When Pd4TeSe7 (No. 156) is calculated with PBEsol, the density of states within about 0.4 eV of the Fermi energy is 0.413 states/eV per atom and the enthalpy of mixing ΔH_mix from the P-3m1 end members PdTe2 and PdSe2 is 3.305 meV atom⁻¹.
We ran PBE on RhCuAl4 (No. 97) and found that its density of states within about 0.4 eV of the Fermi energy is 0.405 states/eV per atom.
When Cu substituting for Ni in Co3Ni2Si10 (P-1) (1 in 4) is calculated with r2SCAN, the density of states within about 0.4 eV of the Fermi energy is 0.172 states/eV per atom.
When Pt substituting for Au in AuLi3 (Fm-3m) (1 in 8) is calculated with PW91, the density of states within about 0.4 eV of the Fermi energy is 0.318 states/eV per atom.